Simulation summary

Compound; Symmetry; Case; Functional; Result; experiment
melilite-type Ba2CdGe2O7; -; -; r²SCAN+rVV10; "splitting between the lowest and next conduction bands at the conduction band minimum 2.30 eV; smallest energy separation to the next band among states near the valence band maximum 0.00 eV; m_h* along the lightest direction 2.78 m_e; largest principal effective mass of holes 5.98 m_e; splitting between the spin-up and spin-down valence band maxima 0.00 eV; energy separation between the highest and second-highest valence bands at the VBM k-point 0.19 eV"; -
HP-Bi2O3; -; -; r²SCAN, without spin-orbit coupling, over all directions; effective mass of electrons 0.34 m_e; -
Be2 Cu1 Rh1; P4/mmm; (001) facet; r2SCAN; E_surf 2.42 J m-2; -
ScHf4N4; I4/m; -; PBEsol; atomic volume 12.7 Å³ per atom; -
Ag2CdSiTe4; I-42m; (102) surface; r²SCAN+rVV10; "semilocal IP 5.13 eV; electron affinity χ from a semilocal functional 4.35 eV"; -
Te2 Tl1 Zr1; P-3m1; -; r²SCAN+rVV10; bulk modulus B 42 GPa; -
beta-Ga2O3; -; -; derived from HSE06, and from the study of self-trapping (r²SCAN, with the carrier's self-interaction removed), with any spin-orbit correction; calculated bandgap with any SOC correction, minus the depth of the hole polaron level 2.34 eV; -
Ti; Fm-3m; (100) facet; r2SCAN; electron work function 3.96 eV; Ti (P63/mmc): work function 4.17 eV (photoelectric)
CoAl4; Imma; (100) surface, no spin; r2SCAN; electron work function 4.52 eV; -
Be1 Ta1; Cmcm; (021) facet; PBEsol; electron work function 5.02 eV; -
Ga1 O2 Sn1; R-3m; (01-12) facet; r2SCAN; molecular NH3 adsorption energy (DFT, r2SCAN) -0.83 eV; -
beta-CdP2; -; phosphorus-site silicon; r²SCAN, against HSE06's band edges; "E_C − E_D 1.87 eV; energy separation between the deepest defect level and the nearest band edge 0.73 eV; acceptor level position above E_v 0.73 eV; classical carrier capture barrier ΔE_b 2.52 eV; acceptor-related emission peak energy 1.25 eV"; -